First-principles data

HSE06 run on (100)-oriented K2HOCl surface [P21/m, No. 11], 12.1 Å thick layer finished: ionization energy = 5.53 eV
HSE06 run on (001)-oriented InBr2 surface [Pnna, No. 52], 5.2 Å thick layer finished: ionization energy = 7.13 eV
PBEsol+D3(BJ) run on GaAs [P42/mnm], (100) surface, 10.4 Å film finished: ionization energy = 5.08 eV; vs experimental value: GaAs (F-43m): ionisation energy = 5.4 eV (single crystal, (100) face, 298 K, photoemission yield spectroscopy)
PBEsol run on (11-20)-oriented BaCuBi surface [P-6m2, No. 187], 4.6 Å thick layer finished: ionization energy = 3.06 eV
HISS run on (010)-oriented InAlSe2 surface [Cc, No. 9], 8.7 Å thick layer finished: ionization energy = 5.95 eV
LDA run on La2GeI2, atomically thin sheet finished: ionization energy = 5.13 eV
HISS run on Ca2PN3 [Cmce], (001) surface, 5.6 Å film finished: ionization energy = 5.03 eV
HSE06 run on MgRuO4 [P2/c], (001) surface, 12.6 Å film finished: ionization energy = 6.55 eV